DFT results

* TaNbMoSi6 in P2: r2SCAN+SOC electronic density of states near the Fermi level (within about 0.2 eV) 0.281 states/eV per atom
* Si$_{6}$CSn$_{2}$Ge$_{3}$ in C2, +1.6% (001) biaxial strain, out-of-plane dimension fixed: r²SCAN average nearest-neighbour interatomic distance 2.247 Å, d$_{min}$(Ge–first shell) 2.371 Å, distance from Ge to its farthest first-shell neighbor 2.545 Å
* Pt$_{3}$Ag$_{2}$Cu in P$\bar{3}$m1, +2% axial strain in the [11$\bar{2}$0] direction: HSE12s cell volume per atom 15 A^3/atom
* dititanium carbide in P$\bar{3}$m1: r2SCAN-L calculated band gap 0.0 eV
* InGaS$_{2}$Se in Cm: PBEsol calculated direct band gap 0.374 eV
* InSnS$_{3}$ in P$\bar{3}$1m: HSE06+D3(BJ) formation energy from the elements -0.6 eV/atom
* RbSrIrH$_{6}$ in F$\bar{4}$3m: PBEsol (remark: without LO-TO splitting) top zone-centre optical mode 2002 cm^-1
* TiV$_{2}$Mo$_{9}$ in Immm: HSE06 electronic density of states near the Fermi level (within about 0.4 eV) 0.469 states/eV per atom, maximum zone-centre vibrational frequency of the computational cell 316.7 cm^-1, excess enthalpy over a mechanical mixture of Fm$\bar{3}$m VMo$_{3}$ and Fm$\bar{3}$m TiMo$_{3}$ -5.486 meV/atom